Simulation summary

crystal; system; theory; remark; result
amorphous InGaZnO4 of low density (5.53 g/cm³); "In atom (bonded to 5 O; to 6 O without the defect; 2.58 Å from the defect) at an O vacancy holding two H (charge +2; as one H on metal and a hydroxyl; the missing O was bonded to 2 In, 1 Ga and 1 Zn; nearest metals Ga at 1.7 Å, Zn at 2.0 Å, In at 2.6 Å, In at 2.9 Å and Ga at 3.1 Å)"; r²SCAN; "such values missed their lab check, which had only other elements; a learned potential made the glass"; "quadrupole coupling C_Q of ¹¹⁵In 170 MHz; field-gradient asymmetry η 0.31"
a-InGaZnO (In:Ga:Zn = 5:1:3); "In atom (bonded to 5 O; to 6 O without the defect; 2.42 Å from the defect) at an O vacancy (charge 0; the missing O was bonded to 2 In and 2 Zn; nearest metals Zn at 1.7 Å, Zn at 1.8 Å, In at 2.4 Å, In at 2.7 Å and Zn at 2.7 Å)"; LAK on r2SCAN geometries; "such values missed their lab check, which had only other elements; a learned potential made the glass"; quadrupole coupling C_Q of ¹¹⁵In 232 MHz
a-InGaZnO (In:Ga:Zn = 10:1:1); "In atom (bonded to 4 O; to 5 O without the defect; 2.58 Å from the defect) at an O vacancy (charge +2; the missing O was bonded to 3 In; nearest metals In at 2.4 Å, In at 2.6 Å, In at 2.9 Å, In at 2.9 Å and Zn at 3.2 Å)"; LAK on r2SCAN geometries; "such values missed their lab check, which had only other elements; a learned potential made the glass"; quadrupole coupling C_Q of ¹¹⁵In -311 MHz
a-InGaZnO (In:Ga:Zn = 3:1:2); "In atom (bonded to 5 O; 3.64 Å from the defect) at interstitial H (charge -1; as H on metal; nearest metals Zn at 1.8 Å, In at 1.8 Å, Ga at 2.3 Å, Zn at 2.6 Å and In at 3.5 Å)"; LAK on r2SCAN geometries; "such values missed their lab check, which had only other elements; a learned potential made the glass; usually not the lowest form at this charge"; quadrupole coupling C_Q of ¹¹⁵In -279 MHz